- MgPd3P (magnesium palladium phosphide) (P2_1/m, monoclinic): PBEsol (remark: without LO-TO splitting) top optical phonon 420 cm-1
- InGa6AlP8 (indium gallium aluminum phosphide) (P1, triclinic), neutral Al-on-Ga antisite defect (Al_Ga) (site 5 of 6), 32-atom supercell, referenced to the pure elements: PBEsol defect formation energy -0.1 eV
- stannite Cu2ZnSiTe4 (I-42m), Hg substituting for Zn, 1 in 4: N12 theoretical widest gap near the Fermi level 0.222 eV, theoretical gap between filled and empty levels 0.222 eV; vs lab value: undoped Cu2ZnSiTe4 (tetragonal, I-42m): band gap 1.47 eV
- TaAu4 (I4/mmm): vdW-DF-C09 density of states within about 0.4 eV of the Fermi level 0.461 states/eV per atom
- CaH2F4 (Fddd, orthorhombic): HSE06 theoretical smallest direct gap 9.997 eV
- Pd2AuBi4 (R-3m): MACE-MPA-0 (machine-learned potential) (remark: without LO-TO splitting) top optical phonon 126 cm-1
- Rh4Cu (I4/m), (110) surface, 12.6 Å film: OFR2 (remark: doubtful: it includes the strain energy of another functional's geometry) surface energy 2.7 J/m2
- Y2BiTe (R-3m), S substituting for Te, 1 in 7: SevenNet-0 (machine-learned potential) substitution energy -1.2 eV
- Y3PTe2, (10-10) surface slab, ~11 Å thick, indexed on the ordered crystal's axes, outermost Te replaced by S: HSE06 work function 3.2 eV
- Pt5InGe (platinum indium germanide) (P4/mmm, tetragonal), Cu incorporated on the Pt sublattice (Cu_Pt) (12-fold site), 1 in every 20 substituted: SOGGA density of states within about 0.4 eV of the Fermi level 0.392 states/eV per atom
- RbNaS (rubidium sodium sulfide) (P4/nmm, tetragonal), Zn incorporated on the Na sublattice (Zn_Na), 1 in every 8 substituted: HSE06 (remark: doubtful: the moment doesn't fit the electron count, so bands are partly filled on this k-mesh) theoretical widest gap near the Fermi level 2.635 eV, theoretical gap between filled and empty levels 0.000 eV, net spin moment of the cell 0.739 μB, largest spin moment on one atom 0.038 μB
- MgZn3SSe3 (Cm, monoclinic), (010)-oriented surface, 6.0 Å thick: r²SCAN+D4 electron affinity 3.2 eV
- InAl3PSb3 (Pmm2, orthorhombic), neutral Sb vacancy (V_Sb) (site 2 of 3), 32-atom supercell, referenced to the pure elements: PBEsol (remark: doubtful: the cell, or its vacuum, may be too small for this result) defect formation energy 2.1 eV
- KTl4Br5 (potassium thallium bromide) (Immm, orthorhombic), Cl incorporated on the Br sublattice (Cl_Br) (site 1 of 3), 1 in every 15 substituted: LDA theoretical widest gap near the Fermi level 1.968 eV, theoretical gap between filled and empty levels 1.968 eV
- Zn5SeTe4 (I-4m2, tetragonal): HSE06 theoretical widest gap near the Fermi level 2.022 eV, theoretical gap between filled and empty levels 2.022 eV
- GaSBr (Pmn21): r²SCAN+D3(BJ) energy of formation -1.0 eV/atom
- Ra2GeO4 (I4/mmm, tetragonal): r²SCAN+D3(BJ) hole mass (harmonic mean over directions) 1.432 m_e
- KInCl3 (potassium indium chloride) (R3, rhombohedral): PBEsol energy of formation -1.5 eV/atom
- BaMg5Au2 (Immm): r2SCAN lattice constant a 4.415 Å, lattice constant b 8.221 Å, lattice constant c 10.88 Å
- CdSn2I6 (cadmium tin iodide) (C2/m, monoclinic): LDA (remark: doubtful: it includes the strain energy of another functional's geometry) energy of formation -0.8 eV/atom
- AuAg4 intermetallic (I4/mmm, tetragonal): r²SCAN+SOC (remark: doubtful: it includes the strain energy of another functional's geometry) energy of formation 0.0 eV/atom
- Ca2MnNi3As4 (calcium manganese nickel arsenide) (C222, orthorhombic), P incorporated on the As sublattice (P_As) (site 1 of 3), 1 in every 12 substituted: PBEsol density of states within about 0.4 eV of the Fermi level 0.507 states/eV per atom, spin polarisation near the Fermi level 3.32 %, net spin moment of the cell 10.26 μB, largest spin moment on one atom 3.188 μB
- NbW2Mo3 intermetallic (Cmmm, orthorhombic), (100)-oriented surface, 9.0 Å thick: HSE06 work function 4.7 eV
- Rb2PbO3 (rubidium lead oxide) (Pnma, orthorhombic), (110)-oriented surface, 7.9 Å thick: PBEsol+D3 ionization energy 3.9 eV